Computed values

With r2SCAN meta-GGA, we obtain for NdFe4P12 [Im-3] a stiffness matrix element C11 of 347 GPa, a stiffness matrix element C12 of 74.0 GPa and a stiffness matrix element C44 of 125 GPa.